DFT results

Q: What does r2SCAN meta-GGA give for the point defect In_{Sn} in a sheet of Pt2 Se6 Sn1 (1 in 4)?
A: The vacuum work function is 6.05 eV.

Task: estimate the optB88-vdW result for the (100) surface of Mg2LaZn4 [I4/mmm] (6.9 Å film).
Answer: vacuum work function 3.34 eV